Computed values

With PBEsol, we obtain for Cd3ZnSe3Te in P3m1 an electron effective mass of 0.06 electron masses.